Simulation summary

Compound	Space group	System	Method	Remark	Result
a-GaZnO (Ga:Zn = 1:2)	-	O atom (bonded to 1 Ga and 3 Zn; 3.19 Å from the defect) at an O vacancy (charge 0; the missing O was bonded to 2 Ga and 1 Zn; nearest metals Zn at 1.5 Å, Ga at 1.9 Å, Ga at 2.4 Å, Ga at 2.9 Å and Zn at 3.2 Å)	HSE06 on r²SCAN geometries	such values missed their lab check; a learned potential made the glass; includes a lasting rearrangement of the glass	quadrupole coupling C_Q of ¹⁷O -2.15 MHz
polar orthorhombic (Pca21) HfO2 with Na on 6.25% of the cation sites and compensating vacancies on 4.69% of the O sites	-	stress-free, one quasi-random Hf30Na2O61 cell	r2SCAN meta-GGA	not checked against measurements	lattice constant a 5.222 Å; lattice constant b 5.046 Å; lattice constant c 5.097 Å
amorphous In-Ga-Zn oxide (In:Ga:Zn = 2:1:1)	-	O atom (bonded to 3 In; 3.33 Å from the defect) at two interstitial H from a split H2 (charge 0; as one H on metal and a hydroxyl; the metals nearest to either H are In at 1.7 Å, Zn at 2.5 Å, Ga at 2.6 Å, In at 2.6 Å and Ga at 3.0 Å)	r2SCAN meta-GGA	such values missed their lab check; a learned potential made the glass; the structure isn't a minimum in HSE06	quadrupole coupling C_Q of ¹⁷O 5.16 MHz; field-gradient asymmetry η 0.34
a single Zn adatom on Al(111)	-	unreacted with the surface	RPBE	the same calculation in r2SCAN+rVV10 missed its lab check	binding energy against the free atom (positive if bound) 0.42 eV
wurtzite GaN	P6₃mc	Mg_{Ga}-V_{N}, N↑ − N↓ equivalent to 1 μB at q = +1 and 0 μB at q = 0	HSE06 hybrid DFT	one charge is never the lowest (negative U); such values missed their lab check	relaxation energy (charge +1, from the geometry of charge 0) 0.84 eV; Huang Rhys factor (charge +1, from the geometry of charge 0) 35; effective phonon energy (charge +1, along the +1/0 configuration coordinate) 21 meV; relaxation energy (charge 0, from the geometry of charge +1) 0.96 eV; Huang Rhys factor (charge 0, from the geometry of charge +1) 35; effective phonon energy (charge 0, along the +1/0 configuration coordinate) 25 meV
protolysis reaction TiF₄(g) + CH₃C(O)OH(g) → Ti(CH₃C(O)O)F₃(g) + HF(g)	-	-	r²SCAN-D4//ωB97X-D3(BJ)	the same calculation in ωB97M-V missed its lab check on activation energies; the saddle lies below the separated products	activation enthalpy at 298 K (from separated reactants, singlet path) 8.6 kJ/mol
fluorinated rutile SnO₂(110) surface with F coverage of 9.3 nm⁻²	-	reaction Sn(N2H4)2* + 4 F* → Sn vacancy + SnF4(N2H4)2(g) at a top Sn atom (originally bonded to 5 O and 1 F), 1.29 nm² surface cell	RPBE//r²SCAN+rVV10	not checked against measurements; a state may be metastable; sensitive to the slab's thickness	desorption energy of the etch product 0.99 eV
cubic Y₂O₃	-	Ge_{Y}-Hᵢ, charge -1, spin 1/2, on the Y site with 6 O at a mean 2.28 Å, about C1 symmetry, nucleus: Y with 6 O at 2.13 to 2.37 Å, 3.42 Å from the atom with the most spin	HSE06 hybrid DFT	this charge is never the stable one	net spin on the atom (in its Voronoi cell) 0.038 electrons; net s spin on the atom (in its PAW sphere) 0.001 electrons; net p spin on the atom (in its PAW sphere) 0.007 electrons; net d spin on the atom (in its PAW sphere) 0.017 electrons; net f spin on the atom (in its PAW sphere) 0.002 electrons